Task: estimate the TASK result for oxygen vacancy with incorporated sulfur near the interface between amorphous Al2O3 and the amorphous SiO2 beneath it (a-Al2O3 side of interface 1, d = 0.6 Å) (remark: one site in one model; a metastable level in HSE06; the glass itself may hold the carrier; includes a wider rearrangement of the stack; its depth differs with its charge; the same calculation in HSE06 missed its lab check).
Answer: transition level above valence band of amorphous Al2O3 (+2/+1) 0.09 eV